- [Zr(C₅H₇O₂)(OH)(H₂O)₄]²⁺ complex in water, pentagonal bipyramidal, singlet, ligand bound by 2 carbonyl O; ligand, in any protonation state: acetylacetonate: ωB97M-V/SMD//B3LYP-D4 with no outer waters Wiberg bond order from Zr to the ligand's carbonyl O 0.55, zirconium–hydroxo Wiberg bond order (WBO) 1.10, lowest Zr–H2O bond order (Wiberg) 0.32, highest WBI among the Zr–H2O bonds 0.36